Calculated properties

We ran GGA-PBE on WMoN2 (space group Imm2) and found that its DOS near E_F (about ±0.2 eV) is 0.532 states/eV per atom and its average Fermi velocity is 5.787 10⁵ m/s.